Computed values

| formula | case | theory | remark | result |
|---|---|---|---|---|
| clean Si(001)-(2×1) with one As atom in the nearest equivalent top-layer site not bonded to the reaction site | reaction PH3(g) → PH2* + H* (dissociative adsorption) at the two atoms of one dimer (bare Si and bare Si), periodic surface cell, 2.36 nm² | HSE06-D3(BJ)//r2SCAN+rVV10 | not checked against measurements | overall reaction energy, from the separated reactants to the product -2.48 eV |
| reaction SiI* + H* → HI* + Si* on Ru/Si-terminated CsCl-type RuSi(110) | - | r2SCAN+rVV10//rev-vdW-DF2 | not checked against measurements | energy change of the surface reaction, each species adsorbed on its own 1.33 eV |
| reaction Ti(N(CH3)2)(NH)* → Ti(HN(CH3)2)N* on N/Ti-terminated TiN(100) | - | optB88-vdW//rev-vdW-DF2 | this method puts whole depositions too far uphill | energy change of the surface reaction, each species adsorbed on its own 1.21 eV |
| reaction IrCp(CO)2* → Ir(cyclo[CCHCHCHCH])(CO)2* + H* on Ir(211) | - | optB88-vdW//rev-vdW-DF2 | this method puts whole depositions too far uphill; a pose with a barely broken bond is lower | energy change of the surface reaction, each species adsorbed on its own -0.65 eV |
| (100) surface of Si0.5Ge0.5 in the 2×1 reconstruction with one H at each end of every dimer | etch step (*Ge)2(*SiH)GeH + O(g) → (*Ge)2(*SiH)Ge• + OH(g) (O• taking H), supercell cross-section 1.22 nm² | HSE06-D3(BJ)//r2SCAN+rVV10 | not checked against measurements; a structure isn't fully relaxed; one random arrangement of the alloy; other bonds change too | reaction energy from separated reactants to adsorbed products -3.67 eV; E_des of the gaseous product 2.23 eV |
| clean InN(11-20) surface | reaction Sc (adatom) + In (top layer) → Sc (top layer) + In (adatom) (an adatom's exchange into the top layer), periodic surface cell, 1.40 nm² | HSE06-D3(BJ)//r2SCAN+rVV10 | not checked against measurements | reaction energy -3.55 eV |
| a-Si3N4 slab terminated by NH2 (4.3 nm⁻²) and NH (4.3 nm⁻²) | reaction N-H* + Ru(cymene)(chd) → N-Ru(cymene)(chd·H)* (Ru(cymene)(chd) = (1,3-cyclohexadiene)(p-cymene)ruthenium) at a full inhibitor layer of acetic acid (bound by AcOH + NH2* → C2H3O2* + NH3; 4.3 per nm²), less one molecule per cell,, simulation cell cross-section 1.16 nm² | optB88-vdW//r2SCAN+rVV10 | not checked against measurements; a spectator ligand has slipped on or left its metal; its edge-sharing tetrahedra may be unusually reactive; one patch of a glass that a learned potential made; the slab has a lower form | reaction energy from the separated reactants to the adsorbed products -0.10 eV |
| bare Ru(0001) | reaction [C2H5O]* + Ru(dmbd)(CO)3 → [C2H5O]Ru(dmbd)(CO)2* + CO (Ru(dmbd)(CO)3 = tricarbonyl(2,3-dimethylbutadiene)ruthenium) at a full inhibitor layer of ethanol (bound by EtOH → C2H5O* + ½ H2; 5.7 per nm²), less one molecule per cell,, 1.57 nm² cell | optB88-vdW//r2SCAN+rVV10 | not checked against measurements | reaction energy from the separated reactants to the adsorbed products -1.01 eV; reaction energy from the separated reactants to the separated products 0.08 eV |